First-principles data

second transition state for Si–N bond breaking in aqueous silicon nitride etching by H2O with the aid of HF (cluster model Si(NH₂)₃-NH₂), 3 further explicit waters, etchant at 1 mol/L, associative path; at this point: 2 H transfers / B3LYP-D4/C-PCM / length of the Si–N bond to the leaving group: 1.994 Å / unsigned wavenumber of the imaginary mode: 703 1/cm
gas-phase dissociative ionization e⁻ + TiF(NMe2) → Ti(NMe2) + F⁺ + 2 e⁻ / PBE0-D3(BJ)//ωB97X-D3(BJ) (remark: not checked against measurements; a ground state's spin is unsure) / minimum energy thermochemically required for the reaction at 0 K: 23.80 eV